Calculated properties

Q: What does r2SCAN give for BiCu₂La₅ in No. 140?
A: The ⟨V_Bader⟩(La) is 28.4 Å³, the ⟨V_Bader⟩(Cu) is 27.6 Å³ and the ⟨V_Bader⟩(Bi) is 43.5 Å³.

Task: estimate the r2SCAN result for Zn₅Ag₂Ir in No. 139.
Answer: ⟨V_Bader⟩(Ir) 20.2 Å³, ⟨V_Bader⟩(Ag) 17.3 Å³ and ⟨V_Bader⟩(Zn) 12.4 Å³

Q: What does r2SCAN give for SnPd₂Mg in No. 225?
A: The ⟨V_Bader⟩(Mg) is 5.5 Å³, the ⟨V_Bader⟩(Pd) is 21.1 Å³ and the ⟨V_Bader⟩(Sn) is 19.0 Å³.

Task: estimate the r2SCAN result for TmVO4 in I41/a.
Answer: ⟨V_Bader⟩(Tm) 11.7 Å³, ⟨V_Bader⟩(V) 6.8 Å³ and ⟨V_Bader⟩(O) 12.4 Å³

Q: What does r2SCAN+rVV10 give for FrTl3Cl4 in Cmmm?
A: The ⟨V_Bader⟩(Fr) is 41.6 Å³, the ⟨V_Bader⟩(Tl) is 33.5 Å³ and the ⟨V_Bader⟩(Cl) is 34.3 Å³.

Task: estimate the r2SCAN+rVV10 result for Al₂KCsCl₈ in No. 148.
Answer: ⟨V_Bader⟩(Cs) 37.5 Å³, ⟨V_Bader⟩(K) 22.0 Å³, ⟨V_Bader⟩(Al) 4.5 Å³ and ⟨V_Bader⟩(Cl) 36.0 Å³

Task: estimate the r2SCAN result for InPdRhTi in No. 216.
Answer: ⟨V_Bader⟩(Ti) 10.1 Å³, ⟨V_Bader⟩(Rh) 19.7 Å³, ⟨V_Bader⟩(Pd) 18.5 Å³ and ⟨V_Bader⟩(In) 15.6 Å³

Task: estimate the r2SCAN+U result for TaMnCuO₆ in No. 102.
Answer: ⟨V_Bader⟩(Cu) 7.7 Å³, ⟨V_Bader⟩(Mn) 6.6 Å³, ⟨V_Bader⟩(Ta) 8.9 Å³ and ⟨V_Bader⟩(O) 11.5 Å³

Task: estimate the r2SCAN+U result for Rb2BaNpO5 in Immm.
Answer: ⟨V_Bader⟩(Rb) 26.1 Å³, ⟨V_Bader⟩(Ba) 26.7 Å³, ⟨V_Bader⟩(Np) 13.5 Å³ and ⟨V_Bader⟩(O) 16.0 Å³

Task: estimate the r2SCAN+rVV10 result for MgEuBaSb₂ in No. 36.
Answer: ⟨V_Bader⟩(Ba) 31.4 Å³, ⟨V_Bader⟩(Eu) 22.3 Å³, ⟨V_Bader⟩(Mg) 8.1 Å³ and ⟨V_Bader⟩(Sb) 54.2 Å³

Q: What does r2SCAN give for BeZnSe₂ in No. 8?
A: The ⟨V_Bader⟩(Zn) is 14.0 Å³, the ⟨V_Bader⟩(Be) is 2.5 Å³ and the ⟨V_Bader⟩(Se) is 31.6 Å³.

Task: estimate the r2SCAN result for Y₈C₃NSe₃ in No. 166.
Answer: ⟨V_Bader⟩(Y) 16.3 Å³, ⟨V_Bader⟩(C) 21.4 Å³, ⟨V_Bader⟩(N) 18.6 Å³ and ⟨V_Bader⟩(Se) 30.4 Å³

Q: What does r2SCAN+rVV10 give for CsCuZrTeSe2 in Cmcm?
A: The ⟨V_Bader⟩(Cs) is 37.7 Å³, the ⟨V_Bader⟩(Cu) is 14.5 Å³, the ⟨V_Bader⟩(Zr) is 14.0 Å³, the ⟨V_Bader⟩(Te) is 36.8 Å³ and the ⟨V_Bader⟩(Se) is 35.2 Å³.

Q: What does r2SCAN+rVV10 give for C₁₂H₁₄O₇ in No. 4?
A: The ⟨V_Bader⟩(C) is 7.5 Å³, the ⟨V_Bader⟩(H) is 6.2 Å³ and the ⟨V_Bader⟩(O) is 14.8 Å³.

Q: What does r2SCAN give for ordered Ta₂.₅Nb₂.₅Mo in No. 12?
A: The ⟨V_Bader⟩(Ta) is 18.0 Å³, the ⟨V_Bader⟩(Nb) is 16.7 Å³ and the ⟨V_Bader⟩(Mo) is 18.7 Å³.

Task: estimate the r2SCAN result for AlAcLi₂O₄ in No. 121.
Answer: ⟨V_Bader⟩(Li) 3.1 Å³, ⟨V_Bader⟩(Al) 3.5 Å³, ⟨V_Bader⟩(Ac) 21.1 Å³ and ⟨V_Bader⟩(O) 16.1 Å³

Task: estimate the r2SCAN result for Au₂PtNi in No. 99.
Answer: ⟨V_Bader⟩(Ni) 10.1 Å³, ⟨V_Bader⟩(Pt) 16.7 Å³ and ⟨V_Bader⟩(Au) 17.2 Å³

Q: What does r2SCAN+U give for ZnCuBi₂Ba₂F₁₄ in No. 15?
A: The ⟨V_Bader⟩(Ba) is 24.4 Å³, the ⟨V_Bader⟩(Bi) is 16.4 Å³, the ⟨V_Bader⟩(Cu) is 9.2 Å³, the ⟨V_Bader⟩(Zn) is 9.7 Å³ and the ⟨V_Bader⟩(F) is 14.6 Å³.

Q: What does r2SCAN give for Cu₃IrHf₄ in No. 47?
A: The ⟨V_Bader⟩(Hf) is 14.5 Å³, the ⟨V_Bader⟩(Ir) is 24.4 Å³ and the ⟨V_Bader⟩(Cu) is 17.6 Å³.

Q: What does r2SCAN give for Ba8IrPt2Ag in P2/m?
A: The ⟨V_Bader⟩(Ba) is 42.0 Å³, the ⟨V_Bader⟩(Ir) is 49.0 Å³, the ⟨V_Bader⟩(Pt) is 48.8 Å³ and the ⟨V_Bader⟩(Ag) is 53.6 Å³.

Q: What does r2SCAN give for Au₂LaSi in No. 63?
A: The ⟨V_Bader⟩(La) is 20.7 Å³, the ⟨V_Bader⟩(Au) is 23.4 Å³ and the ⟨V_Bader⟩(Si) is 16.1 Å³.

Q: What does r2SCAN give for CrCeS₃ in No. 62?
A: The ⟨V_Bader⟩(Ce) is 19.0 Å³, the ⟨V_Bader⟩(Cr) is 9.8 Å³ and the ⟨V_Bader⟩(S) is 22.8 Å³.

Q: What does r2SCAN+rVV10 give for C₁₆H₁₂N₂O₄S in No. 2?
A: The ⟨V_Bader⟩(C) is 9.6 Å³, the ⟨V_Bader⟩(H) is 5.4 Å³, the ⟨V_Bader⟩(O) is 16.2 Å³, the ⟨V_Bader⟩(N) is 11.9 Å³ and the ⟨V_Bader⟩(S) is 25.8 Å³.

Task: estimate the r2SCAN result for AuCuSc in No. 107.
Answer: ⟨V_Bader⟩(Sc) 10.4 Å³, ⟨V_Bader⟩(Cu) 15.9 Å³ and ⟨V_Bader⟩(Au) 23.6 Å³